Calculated properties

amorphous InGaZnO4 of low density (5.24 g/cm³), Zn atom (bonded to 4 O; 3.47 Å from the defect) at an O vacancy holding one H (charge -1; as H on metal; the missing O was bonded to 1 In, 1 Ga and 1 Zn; nearest metals In at 1.5 Å, Ga at 1.7 Å, Zn at 1.9 Å, Zn at 3.4 Å and Zn at 3.4 Å) / r2SCAN (remark: such values missed their lab check; a learned potential made the glass; metals trap two of the electrons, and in HSE06 such forms are almost never as stable as charge +1) / ⁶⁷Zn quadrupole coupling C_Q (eQV_zz/h) 20.3 MHz / ηQ 0.77
amorphous mixed oxide of indium, gallium and zinc in the atomic proportions 1:1:4, Zn atom (bonded to 4 O; 3.05 Å from the defect) at an O vacancy holding one H (charge -1; as H on metal; the missing O was bonded to 1 In, 1 Ga and 2 Zn; nearest metals Zn at 1.6 Å, In at 1.6 Å, Zn at 2.1 Å, Zn at 2.4 Å and Ga at 2.9 Å) / LAK on r2SCAN geometries (remark: such values missed their lab check; a learned potential made the glass; it may ionize in a larger cell; metals trap two of the electrons, and in HSE06 such forms are almost never as stable as charge +1) / ⁶⁷Zn quadrupole coupling C_Q (eQV_zz/h) 14.5 MHz
amorphous mixed oxide of indium, gallium and zinc in the atomic proportions 2:1:3, Zn atom (bonded to 5 O; to 4 O without the defect; 3.00 Å from the defect) at interstitial H (charge -1; as a hydroxyl; nearest metals Zn at 2.3 Å, Zn at 2.4 Å, Zn at 2.5 Å, In at 2.5 Å and Zn at 2.7 Å) / r2SCAN (remark: such values missed their lab check; a learned potential made the glass; it may ionize in a larger cell; metals trap two of the electrons, and in HSE06 such forms are almost never as stable as charge +1; includes a lasting rearrangement of the glass; the sign means little, as η is near 1) / ⁶⁷Zn quadrupole coupling C_Q (eQV_zz/h) 14.3 MHz / ηQ 0.92
indium zinc oxide (amorphous, 1 In per 3 Zn), Zn atom (bonded to 4 O; 2.73 Å from the defect) at interstitial H (charge +1; as a hydroxyl; nearest metals Zn at 2.3 Å, Zn at 2.3 Å, Zn at 2.5 Å, Zn at 2.5 Å and In at 2.6 Å) / LAK on r2SCAN geometries (remark: such values missed their lab check; a learned potential made the glass; the sign means little, as η is near 1) / ⁶⁷Zn quadrupole coupling C_Q (eQV_zz/h) -11.2 MHz
gallium zinc oxide (amorphous, 1 Ga per 5 Zn), Zn atom (bonded to 3 O; to 4 O without the defect; 1.71 Å from the defect) at an O vacancy (charge 0; the missing O was bonded to 1 Ga and 2 Zn; nearest metals Ga at 1.6 Å, Zn at 1.6 Å, Zn at 1.7 Å, Zn at 3.2 Å and Ga at 3.3 Å) / HSE06 on r2SCAN geometries (remark: such values missed their lab check; a learned potential made the glass) / ⁶⁷Zn quadrupole coupling C_Q (eQV_zz/h) 16.7 MHz
amorphous In-Ga-Zn oxide (In:Ga:Zn = 1:1:2), Zn atom (bonded to 4 O; 1.94 Å from the defect) at an O vacancy (charge +2; the missing O was bonded to 2 Ga and 1 Zn; nearest metals Ga at 1.7 Å, Zn at 1.9 Å, Ga at 1.9 Å, Zn at 3.3 Å and In at 3.3 Å) / LAK on r2SCAN geometries (remark: such values missed their lab check; a learned potential made the glass; the structure isn't a minimum in HSE06; includes a lasting rearrangement of the glass) / ⁶⁷Zn quadrupole coupling C_Q (eQV_zz/h) -15.8 MHz